Simulation summary

crystal; case; theory; mean interatomic distance of bonded Al–Ru pairs linking added atoms and substrate [Å]; mean interatomic distance of bonded Cu–Ru pairs linking added atoms and substrate [Å]
Ru/θ-CuAl2(110) (Al termination, 1 adatom/cell); cut with its top layer 1.35 Å above the next (Al) layer, termination variant 1, 163 Å² surface cell; DFT-r2SCAN; 2.56; 2.99